Q: What does r2SCAN with HSE06 band edges give for the point defect Pm_Mg in ilmenite MgTiO3 (remark: further charges may be stable)?
A: The number of unpaired electrons outside 4f shells in charge state +1 is 0.00 and the number of unpaired electrons outside 4f shells in charge state 0 is 1.

Task: estimate the r2SCAN with HSE06 band edges result for the point defect Nd_Ca in tetragonal CaAg2O4 (I41/a, #88) (remark: further charges may be stable).
Answer: number of unpaired electrons outside 4f shells in charge state +1 0.00 and number of unpaired electrons outside 4f shells in charge state 0 1

Task: estimate the r2SCAN+rVV10 with HSE06 band edges result for the point defect Tb_Zn in orthorhombic CsTbZnSe3 (Cmcm, #63) (remark: further charges may be stable).
Answer: number of unpaired electrons outside 4f shells in charge state +1 0.00 and number of unpaired electrons outside 4f shells in charge state 0 1

Task: estimate the r2SCAN+rVV10 with HSE06 band edges result for Nd on Cu's site in Cu2MgGeTe4 (I-42m) (remark: further charges may be stable).
Answer: number of unpaired electrons outside 4f shells in charge state +2 0.00, number of unpaired electrons outside 4f shells in charge state +1 1 and number of unpaired electrons outside 4f shells in charge state 0 0.00

Q: What does r2SCAN with HSE06 band edges give for the point defect Pr_Zn in tetragonal Zn2TiO4 (crystallographic site 4c, frac. coords. [0.25, 0.25, 0.62]) (remark: further charges may be stable)?
A: The number of unpaired electrons outside 4f shells in charge state +1 is 0.00 and the number of unpaired electrons outside 4f shells in charge state 0 is 1.

Task: estimate the r2SCAN with HSE06 band edges result for the point defect Nd_Ba in rhombohedral BaMg3(CO3)4 (R32, #155) (remark: further charges may be stable).
Answer: number of unpaired electrons outside 4f shells in charge state +1 0.00, number of unpaired electrons outside 4f shells in charge state -1 0.00, number of unpaired electrons outside 4f shells in charge state -2 1 and number of unpaired electrons outside 4f shells in charge state -3 0.00

Q: What does r2SCAN with HSE06 band edges give for the point defect Er_Lu in triclinic Lu5GaS9 (P-1, #2) (lattice site 2i, frac. coords [0.25, 0.49, 0.01])?
A: The number of unpaired electrons outside 4f shells in charge state +1 is 1 and the number of unpaired electrons outside 4f shells in charge state 0 is 0.00.

Task: estimate the r2SCAN with HSE06 band edges result for the point defect Sm_Ti in columbite TiO2.
Answer: number of unpaired electrons outside 4f shells in charge state +1 0.00, number of unpaired electrons outside 4f shells in charge state 0 1 and number of unpaired electrons outside 4f shells in charge state -1 0.00

Q: What does r2SCAN with HSE06 band edges give for the point defect Gd_Bi in monoclinic Ba5Bi2O10 (Cc, #9) (at (0.02, 0.35, 0.7), Wyckoff 4a)?
A: The number of unpaired electrons outside 4f shells in charge state -1 is 1 and the number of unpaired electrons outside 4f shells in charge state -2 is 0.00.

Task: estimate the r2SCAN with HSE06 band edges result for the point defect V_Nd in orthorhombic BaNdGaO4 (P212121, #19).
Answer: number of unpaired electrons outside 4f shells in charge state -3 0.00

Q: What does r2SCAN with HSE06 band edges give for Nd vacancy in Ba2NdSbO6 (R-3) (remark: further charges may be stable)?
A: The number of unpaired electrons outside 4f shells in charge state +3 is 0.00, the number of unpaired electrons outside 4f shells in charge state +2 is 1, the number of unpaired electrons outside 4f shells in charge state +1 is 2 and the number of unpaired electrons outside 4f shells in charge state -3 is 0.00.

Task: estimate the r2SCAN+rVV10 with HSE06 band edges result for the point defect Nd_Ca in monoclinic Ca5MgTe6 (C2/m, #12) (Wyckoff site 4g, x = 0, y = 0.33, z = 0).
Answer: number of unpaired electrons outside 4f shells in charge state +1 0.00 and number of unpaired electrons outside 4f shells in charge state 0 1

Task: estimate the r2SCAN with HSE06 band edges result for Gd on Ca's site in CaAl2O4 (P21/m).
Answer: number of unpaired electrons outside 4f shells in charge state +1 0.00, number of unpaired electrons outside 4f shells in charge state 0 1, number of unpaired electrons outside 4f shells in charge state -1 2 and number of unpaired electrons outside 4f shells in charge state -2 1

Task: estimate the r2SCAN with HSE06 band edges result for Tb on Ag's site in TbErAg2Se4 (Cmm2) (remark: further charges may be stable).
Answer: number of unpaired electrons outside 4f shells in charge state +2 0.00 and number of unpaired electrons outside 4f shells in charge state +1 1

Task: estimate the r2SCAN with HSE06 band edges result for Ho incorporated on the Na sublattice in O3-NaRhO<sub>2</sub> (R-3m) (remark: further charges may be stable).
Answer: number of unpaired electrons outside 4f shells in charge state +2 0.00 and number of unpaired electrons outside 4f shells in charge state +1 1

Q: What does r2SCAN with HSE06 band edges give for Pm on In's site in Mg2InSbN4 (Pmn21)?
A: The number of unpaired electrons outside 4f shells in charge state +1 is 1 and the number of unpaired electrons outside 4f shells in charge state 0 is 0.00.

Task: estimate the r2SCAN with HSE06 band edges result for Ho on Mg's site in MgGeO3 (Pbca) (site 8c at 0.16 0.12 0.51).
Answer: number of unpaired electrons outside 4f shells in charge state +1 0.00, number of unpaired electrons outside 4f shells in charge state 0 1 and number of unpaired electrons outside 4f shells in charge state -1 0.00

Q: What does r2SCAN+rVV10 with HSE06 band edges give for the point defect V_Er in spinel Er2MgSe4 (remark: further charges may be stable)?
A: The number of unpaired electrons outside 4f shells in charge state +3 is 0.00, the number of unpaired electrons outside 4f shells in charge state +2 is 1, the number of unpaired electrons outside 4f shells in charge state +1 is 0.00, the number of unpaired electrons outside 4f shells in charge state -2 is 1 and the number of unpaired electrons outside 4f shells in charge state -3 is 0.00.

Q: What does r2SCAN with HSE06 band edges give for Ho on Ga's site in Ga3AlO6 (R-3) (site 6c at 0 0 0.18)?
A: The number of unpaired electrons outside 4f shells in charge state +1 is 1 and the number of unpaired electrons outside 4f shells in charge state 0 is 0.00.

Task: estimate the r2SCAN with HSE06 band edges result for Tb on Ba's site in Ba3MgTa2O9 (P-3m1) (site 1a at 0 0 0) (remark: further charges may be stable).
Answer: number of unpaired electrons outside 4f shells in charge state +1 0.00 and number of unpaired electrons outside 4f shells in charge state 0 1

Task: estimate the r2SCAN with HSE06 band edges result for the point defect Pr_Sr in trigonal SrGeTeO6 (P312, #149) (remark: further charges may be stable).
Answer: number of unpaired electrons outside 4f shells in charge state +1 0.00 and number of unpaired electrons outside 4f shells in charge state 0 1

Task: estimate the r2SCAN+rVV10 with HSE06 band edges result for Mg on Sm's site in NaSmSe2 (R-3m).
Answer: number of unpaired electrons outside 4f shells in charge state +1 0.00, number of unpaired electrons outside 4f shells in charge state 0 1 and number of unpaired electrons outside 4f shells in charge state -1 0.00

Task: estimate the r2SCAN with HSE06 band edges result for Er on Hf's site in monoclinic HfO2 (P21/c).
Answer: number of unpaired electrons outside 4f shells in charge state +1 0.00, number of unpaired electrons outside 4f shells in charge state 0 1 and number of unpaired electrons outside 4f shells in charge state -1 0.00

Task: estimate the r2SCAN with HSE06 band edges result for the point defect Mg_Tb in α-Tb2S3 (crystallographic site 4c, frac. coords. [0.01, 0.25, 0.19]).
Answer: number of unpaired electrons outside 4f shells in charge state +1 0.00, number of unpaired electrons outside 4f shells in charge state 0 1 and number of unpaired electrons outside 4f shells in charge state -1 0.00

Task: estimate the r2SCAN with HSE06 band edges result for the point defect Pm_Zn in orthorhombic ZnBe2S3 (Fdd2, #43) (remark: further charges may be stable).
Answer: number of unpaired electrons outside 4f shells in charge state +1 0.00 and number of unpaired electrons outside 4f shells in charge state 0 1

Q: What does r2SCAN+rVV10 with HSE06 band edges give for Nd on Cu's site in CuGa2AsTe2 (I-4m2) (remark: further charges may be stable)?
A: The number of unpaired electrons outside 4f shells in charge state +2 is 0.00, the number of unpaired electrons outside 4f shells in charge state +1 is 1 and the number of unpaired electrons outside 4f shells in charge state 0 is 0.00.

Task: estimate the r2SCAN with HSE06 band edges result for Pr on La's site in cubic La2O3 (Ia-3) (site 24d at 0.28 0 0.25) (remark: further charges may be stable).
Answer: number of unpaired electrons outside 4f shells in charge state 0 0.00 and number of unpaired electrons outside 4f shells in charge state -1 1

Task: estimate the r2SCAN with HSE06 band edges result for the point defect Tb_Cd in monoclinic CdSiAsP (Cc, #9).
Answer: number of unpaired electrons outside 4f shells in charge state +1 0.00 and number of unpaired electrons outside 4f shells in charge state 0 1

Q: What does r2SCAN with HSE06 band edges give for the point defect Pr_Na in monoclinic Rb2Na3ReO6 (C2/m, #12) (Wyckoff position 4h (0, 0.17, 0.5)) (remark: further charges may be stable)?
A: The number of unpaired electrons outside 4f shells in charge state +2 is 0.00 and the number of unpaired electrons outside 4f shells in charge state +1 is 1.

Task: estimate the r2SCAN with HSE06 band edges result for Tb on Te's site in Ta2O3(TeO3)2 (P21/c) (site 4e at 0.46 0.06 0.83).
Answer: number of unpaired electrons outside 4f shells in charge state +3 0.00, number of unpaired electrons outside 4f shells in charge state +2 1, number of unpaired electrons outside 4f shells in charge state +1 0.00 and number of unpaired electrons outside 4f shells in charge state -1 0.00

Q: What does r2SCAN with HSE06 band edges give for Ho vacancy in HoAl3(BO3)4 (R32)?
A: The number of unpaired electrons outside 4f shells in charge state -2 is 1 and the number of unpaired electrons outside 4f shells in charge state -3 is 0.00.

Q: What does r2SCAN with HSE06 band edges give for the point defect Ca_Tm in tetragonal LiCaTmF6 (P42nm, #102) (remark: further charges may be stable)?
A: The number of unpaired electrons outside 4f shells in charge state 0 is 1 and the number of unpaired electrons outside 4f shells in charge state -1 is 0.00.